PBEsol predicts that Ga diffusion in bulk fcc Au (remark: the same calculation in r2SCAN missed its lab check) has an E_m of the Ga–vacancy complex on Au sites of 0.47 eV.